Computed values

Q: What does r2SCAN+DMFT at 1500 K with a fixed double counting, paramagnetic, with an assumed rate for phonons give for face-centered cubic Co (double counting: fixed, bands: r2scan, kelvin: 1500) (remark: with mostly assumed scattering)?
A: The ρ (paramagnetic, DMFT, T = 1500 K) is 42 micro-ohm cm.